Within N12, a (001)-oriented slab of IrGeSe (about 14 Å thick (on the ordered crystal's own axes)) is found to have a calculated band gap of 0.00 eV.

A (100)-oriented slab of TaWMo (about 13 Å thick, with Nb for the outermost Mo) was studied in SCAN+rVV10, where its density of states within about 0.2 eV of the Fermi level equals 0.678 states/eV per atom.

Mg at the In position in PdCu₄In (F-43m, No. 216) (1 in 4) was studied in r²SCAN, where its lattice constant a equals 6.858 Å, its mean distance from the doped site to its 16 nearest neighbours equals 2.865 Å and its change in volume per atom equals -0.527 %.

Within r²SCAN, Ba₃SiS₂O₃ (R3m, No. 160) is found to have an energy of formation of -2.63 eV per atom.

Within PET-OMAD-S (machine-learned potential), ordered CdS₀.₂₅Se₀.₅Te₀.₂₅ (I-42m, No. 121) is found to have a volume of 28.6 Å³ per atom.

Within MACE-MPA-0 (machine-learned potential), K at the Ba position in ordered Ba₀.₅Ca₀.₅NiSi (P4mm, No. 99) (1 in 4) (remark: doubtful: it relaxed to a cell whose proportions differ from the given one's by over 8%) is found to have a substitution energy of 0.99 eV.

A (111)-oriented slab of La₆CSb₂ (about 12 Å thick (on the ordered crystal's own axes), with Sm for the outermost La) was studied in GGA-PBEsol, where its density of states within about 0.2 eV of the Fermi level equals 3.513 states/eV per atom, its spin polarisation near the Fermi level equals 77.83 % and its largest spin moment on one atom equals 5.521 μB.

Ca₃Au₉Sn₂ (C2/m, No. 12) was studied in OFR2 (remark: doubtful: it includes the strain energy of another functional's geometry), where its energy of formation equals -0.49 eV per atom.